Computed values

shorted MIM capacitor with a wurtzite AlN(0001) dielectric and Pt(111) electrodes, 8 cation planes thick, fcc Pt strained to fit the film, abrupt single-domain model, with 2/3 N added for each outermost cation at its top interface | PBEsol on r2SCAN+rVV10 geometries (remark: not checked against measurements; an electrode reconstructed; such voltages were far off in lab checks, mostly with the wrong sign) | internal bias voltage at zero displacement field (top minus bottom electron barrier height) 0.05 V
Si/Ti-terminated C54-TiSi2(131) with one Ti atom at 2.8 Å depth replaced by Ge, indexed with a < b < c, Ge off-site after relaxation | RPBE on rescaled rev-vdW-DF2 geometries (remark: the same calculation in rev-vdW-DF2 missed its lab check on pure metals; metastable, as a structure with a displaced host atom lies lower) | substitution energy of Ge for Ti relative to bulk Ge and bulk Ti 3.86 eV | segregation energy ΔE_seg referenced to a like site 4.6 Å beneath the surface (negative values favour this site) 0.01 eV
Cu (space group Fm-3m), cleavage through a sheet of interstitial B in the (100) plane, 3.92 B per nm² or 1 per 4 primitive cells of the plane, neutral cell, cut between atomic planes 1.79 Å apart | RPBE on rescaled r2SCAN geometries (remark: not checked against measurements) | W_sep(with B) − W_sep(pure) per B atom for rigid cleavage -0.47 eV | rigid-block cohesive strength estimated at the separation of maximum traction in r2SCAN 17.7 GPa | relative change in maximum cleavage stress with respect to the pristine crystal, estimated at the separation where the r²SCAN traction peaks -2.8 %
m-HfO2, V(O)–Ca(Hf) complex, lowest-energy structure taken separately for each charge | DD-r2SCAN (remark: its two charges lie on unlike sites or axes; not checked against measurements) | acceptor ionization energy (-/0) 4.72 eV | rate of change with pressure of E_T − E_V for the (0/-1) level 7 meV/GPa | pressure coefficient of E_C − ε(0/-1) 1 meV/GPa
hydroxyl-covered (0001) face of alpha-Al2O3 with 15.3 bridged OH groups/nm², band of the C-C stretch of CH bonded to two C (mixed with the Si-C stretch of C bonded to two C and Si; bend of CH bonded to two C; the 3rd highest in wavenumber of 3 such; one mode per cell) at the reacting site after the step O-H* + SiPh(OMe)3 → O-SiPh(OMe)2* + MeOH, slab model with a cell area of 1.4 nm² | DFT (PBEsol) (remark: such values missed their lab check in r2SCAN+rVV10; the product may have lower forms) | ω_harm 1110 cm-1
Ge(111), with one H on each top Ge atom, ordered monolayer of the alkyne C8H6 (Ge-H* + R-C≡CH → Ge-CH=CHR*, R = phenyl) | BEEF-vdW on rev-vdW-DF2 geometries (remark: this kind of calculation missed its lab check) | optimal packing density in terms of energy per molecule, comparing 3.61 and 4.81 3.61 molecules/nm²
amorphous In-Ga-O with In:Ga = 1:5, Ga atom (bonded to 4 O; 3.85 Å from the defect) at interstitial H (charge -1; as a hydroxyl; nearest metals Ga at 2.2 Å, Ga at 2.3 Å, Ga at 2.3 Å, Ga at 2.6 Å and Ga at 2.7 Å) | LAK on r2SCAN geometries (remark: such values missed their lab check; a learned potential made the glass; metals trap two of the electrons, and in HSE06 such forms are almost never as stable as charge +1; includes a lasting rearrangement of the glass) | ⁷¹Ga C_Q -16.2 MHz
SiHI2 on the Si/Ti-terminated (0001) surface of Ti5Si3 | optB88-vdW//rev-vdW-DF2 (remark: the same calculation in rev-vdW-DF2 missed its lab check; the program warned about an electronic state; some starts fell apart, so it may be short-lived) | formation energy referenced to gas-phase HI, SiH4 and H2 -4.39 eV
InGaZnO4 (space group P2/m, #10), Li(Zn)–Li(Zn) complex, ordered-cation model, N↑ − N↓ equivalent to 1 μB at q = +1 and 0 μB at q = 0 | HSE06 hybrid DFT (remark: the carrier changes its orbital on the way; such barriers missed their lab check, and real ones can be far lower) | classical e⁻ capture barrier (CCD curve crossing, q_initial = +1) 0.53 eV
uncoated AlN(10-10) substrate, ordered monolayer of the thiol C11H24OS (R-SH → RS* + H*, R = 11-hydroxyundecyl, H* on a surface anion), 2.59 molecules/nm², 2 per cell | BEEF-vdW on rev-vdW-DF2 geometries (remark: not checked against measurements) | ΔE_rxn per molecule (vs uncoated surface + gas, negative if favourable) -3.56 eV
Ni3Si (space group Pm-3m), Au migration by the vacancy mechanism, on Ni's site, paired with a vacancy of Ni | r2SCAN meta-GGA | Bader atomic charge of gold in the transition-state configuration -0.75 e | m_Au at the TS 0.01 μB | relaxation volume at the saddle point 7.0 Å3 | nearest gold-nickel distance at the transition state 2.50 Å | nearest gold-silicon distance at the transition state 2.57 Å
Ru2Al3 (space group I4/mmm, #139), vanadium diffusing by the vacancy mechanism, substituting for Ru, as a complex with a vacant Ru site | r2SCAN meta-GGA | Bader atomic charge of vanadium in the transition-state configuration 0.41 e | m_V at the TS 2.14 μB | relaxation volume at the saddle point 7.4 Å3 | nearest vanadium-aluminum distance at the transition state 2.65 Å | nearest vanadium-ruthenium distance at the transition state 2.98 Å